First-principles data

According to r²SCAN, Mg₂ZnCrN₄ (space group I4̄2m) has a mean net atomic charge of Mg from Bader analysis of 1.70 e, a mean net atomic charge of Zn from Bader analysis of 1.11 e, a mean net atomic charge of Cr from Bader analysis of 1.87 e and a mean net atomic charge of N from Bader analysis of -1.60 e. At the r2SCAN+U level, CuPd₃F₉ (space group Cc) shows a mean net atomic charge of Cu from Bader analysis of 1.43 e, a mean net atomic charge of Pd from Bader analysis of 1.35 e and a mean net atomic charge of F from Bader analysis of -0.61 e. According to r2SCAN+rVV10, Ba₂Au₃ZnSb₄ (space group P4̄m2) has a mean net atomic charge of Ba from Bader analysis of 1.34 e, a mean net atomic charge of Au from Bader analysis of -0.78 e, a mean net atomic charge of Zn from Bader analysis of 0.18 e and a mean net atomic charge of Sb from Bader analysis of -0.13 e. At the r2SCAN+U level, Sc₂AlMoO₆ (space group R3) shows a mean net atomic charge of Sc from Bader analysis of 2.09 e, a mean net atomic charge of Al from Bader analysis of 2.59 e, a mean net atomic charge of Mo from Bader analysis of 1.93 e and a mean net atomic charge of O from Bader analysis of -1.45 e. At the r²SCAN level, CaLa3Fe (space group Pm-3m) shows a mean net atomic charge of Ca from Bader analysis of 0.65 e, a mean net atomic charge of La from Bader analysis of 0.34 e and a mean net atomic charge of Fe from Bader analysis of -1.65 e. According to r2SCAN+U, Ni₅SnO₄(BO₃)₂ (space group Pnma) has a mean net atomic charge of Ni from Bader analysis of 1.34 e, a mean net atomic charge of Sn from Bader analysis of 2.55 e, a mean net atomic charge of B from Bader analysis of 2.41 e and a mean net atomic charge of O from Bader analysis of -1.41 e. At the r²SCAN level, Am₂Ti₂O₅S₂ (space group I4/mmm) shows a mean net atomic charge of Am from Bader analysis of 1.91 e, a mean net atomic charge of Ti from Bader analysis of 2.31 e, a mean net atomic charge of O from Bader analysis of -1.22 e and a mean net atomic charge of S from Bader analysis of -1.18 e. According to r²SCAN, ScRh2B3 (space group Cmcm) has a mean net atomic charge of Sc from Bader analysis of 1.69 e, a mean net atomic charge of Rh from Bader analysis of -0.37 e and a mean net atomic charge of B from Bader analysis of -0.32 e. At the r²SCAN level, Ta2V3Mo4 (space group C2/m) shows a mean net atomic charge of Ta from Bader analysis of 0.08 e, a mean net atomic charge of V from Bader analysis of 0.57 e and a mean net atomic charge of Mo from Bader analysis of -0.47 e. At the r²SCAN level, RbCr3S5 (space group C2/m) shows a mean net atomic charge of Rb from Bader analysis of 0.82 e, a mean net atomic charge of Cr from Bader analysis of 1.40 e and a mean net atomic charge of S from Bader analysis of -1.01 e. According to r2SCAN+rVV10, C₈H₂O₃Cl₂ (space group C2/c) has a mean net atomic charge of C from Bader analysis of 0.44 e, a mean net atomic charge of H from Bader analysis of 0.15 e, a mean net atomic charge of O from Bader analysis of -1.16 e and a mean net atomic charge of Cl from Bader analysis of -0.17 e. According to r²SCAN, SrPd₂In₂ (space group I4/mmm) has a mean net atomic charge of Sr from Bader analysis of 1.43 e, a mean net atomic charge of Pd from Bader analysis of -0.89 e and a mean net atomic charge of In from Bader analysis of 0.18 e. According to r2SCAN+rVV10, Na3Bi3USe8 (space group R-3m) has a mean net atomic charge of Na from Bader analysis of 0.86 e, a mean net atomic charge of Bi from Bader analysis of 1.20 e, a mean net atomic charge of U from Bader analysis of 1.97 e and a mean net atomic charge of Se from Bader analysis of -1.02 e. According to r2SCAN+rVV10, Na₂UHf₂Te₆ (space group C2/m) has a mean net atomic charge of Na from Bader analysis of 0.85 e, a mean net atomic charge of U from Bader analysis of 1.65 e, a mean net atomic charge of Hf from Bader analysis of 1.78 e and a mean net atomic charge of Te from Bader analysis of -1.15 e. At the r²SCAN level, NbFeIrZn (space group F4̄3m) shows a mean net atomic charge of Nb from Bader analysis of 1.23 e, a mean net atomic charge of Fe from Bader analysis of 0.07 e, a mean net atomic charge of Ir from Bader analysis of -1.52 e and a mean net atomic charge of Zn from Bader analysis of 0.22 e. At the r²SCAN level, CoRuAlGe (space group F4̄3m) shows a mean net atomic charge of Co from Bader analysis of -0.56 e, a mean net atomic charge of Ru from Bader analysis of -1.65 e, a mean net atomic charge of Al from Bader analysis of 2.08 e and a mean net atomic charge of Ge from Bader analysis of 0.14 e. According to r²SCAN, Sc₈Sb (space group I4/mmm) has a mean net atomic charge of Sb from Bader analysis of -2.29 e. At the r²SCAN level, CaPt₄Si₁₂ (space group Im3̄) shows a mean net atomic charge of Ca from Bader analysis of 1.45 e, a mean net atomic charge of Pt from Bader analysis of -1.77 e and a mean net atomic charge of Si from Bader analysis of 0.47 e. According to r²SCAN, Co₂Rh₅Ir₂ (space group C2/m) has a mean net atomic charge of Co from Bader analysis of 0.48 e, a mean net atomic charge of Rh from Bader analysis of -0.07 e and a mean net atomic charge of Ir from Bader analysis of -0.31 e. According to r²SCAN, BaYZn₂ (space group P4/mmm) has a mean net atomic charge of Ba from Bader analysis of 1.04 e, a mean net atomic charge of Y from Bader analysis of 1.48 e and a mean net atomic charge of Zn from Bader analysis of -1.26 e. At the r2SCAN+rVV10 level, MgGeO₃ (space group P2₁/m) shows a mean net atomic charge of Mg from Bader analysis of 1.76 e, a mean net atomic charge of Ge from Bader analysis of 2.47 e and a mean net atomic charge of O from Bader analysis of -1.41 e. At the r2SCAN+rVV10 level, Ba₈Se₃S₄ (space group C2/m) shows a mean net atomic charge of Ba from Bader analysis of 1.36 e, a mean net atomic charge of Se from Bader analysis of -1.48 e and a mean net atomic charge of S from Bader analysis of -1.50 e. According to r²SCAN, Cs₄SrHg₃F₁₂ (space group Im3̄m) has a mean net atomic charge of Cs from Bader analysis of 0.92 e, a mean net atomic charge of Sr from Bader analysis of 1.69 e, a mean net atomic charge of Hg from Bader analysis of 1.31 e and a mean net atomic charge of F from Bader analysis of -0.78 e. At the r²SCAN level, Ca₂Rh₅GeSi₂ (space group P4/mbm) shows a mean net atomic charge of Ca from Bader analysis of 1.34 e, a mean net atomic charge of Rh from Bader analysis of -0.82 e, a mean net atomic charge of Ge from Bader analysis of 0.07 e and a mean net atomic charge of Si from Bader analysis of 0.69 e. At the r²SCAN level, CrCoP (space group P-62m) shows a mean net atomic charge of Cr from Bader analysis of 1.00 e, a mean net atomic charge of Co from Bader analysis of -0.03 e and a mean net atomic charge of P from Bader analysis of -0.97 e. According to r²SCAN, Sc2AgAuSn2 (space group Pm) has a mean net atomic charge of Sc from Bader analysis of 1.61 e, a mean net atomic charge of Ag from Bader analysis of -1.13 e, a mean net atomic charge of Au from Bader analysis of -1.63 e and a mean net atomic charge of Sn from Bader analysis of -0.23 e. According to r2SCAN+rVV10, C₁₀H₁₂BrNO₂ (space group P2₁) has a mean net atomic charge of C from Bader analysis of 0.27 e, a mean net atomic charge of H from Bader analysis of 0.10 e, a mean net atomic charge of O from Bader analysis of -1.22 e, a mean net atomic charge of N from Bader analysis of -1.32 e and a mean net atomic charge of Br from Bader analysis of -0.08 e. At the r²SCAN level, Ir₂ZnSn (space group I4/mmm) shows a mean net atomic charge of Ir from Bader analysis of -0.85 e, a mean net atomic charge of Zn from Bader analysis of 0.65 e and a mean net atomic charge of Sn from Bader analysis of 1.06 e. At the r²SCAN level, La₃Os₂O₁₀ (space group C2/m) shows a mean net atomic charge of La from Bader analysis of 2.23 e, a mean net atomic charge of Os from Bader analysis of 2.31 e and a mean net atomic charge of O from Bader analysis of -1.13 e. According to r²SCAN, FeCo2Ir (space group P4/mmm) has a mean net atomic charge of Fe from Bader analysis of 0.57 e, a mean net atomic charge of Co from Bader analysis of 0.21 e and a mean net atomic charge of Ir from Bader analysis of -0.99 e. At the r²SCAN level, Nb₆Ru₅Pt (space group C2/m) shows a mean net atomic charge of Nb from Bader analysis of 1.11 e, a mean net atomic charge of Ru from Bader analysis of -1.04 e and a mean net atomic charge of Pt from Bader analysis of -1.49 e. According to r2SCAN+rVV10, SrAgBiCl6 (space group P-31c) has a mean net atomic charge of Ag from Bader analysis of 0.67 e, a mean net atomic charge of Sr from Bader analysis of 1.63 e, a mean net atomic charge of Bi from Bader analysis of 1.73 e and a mean net atomic charge of Cl from Bader analysis of -0.67 e.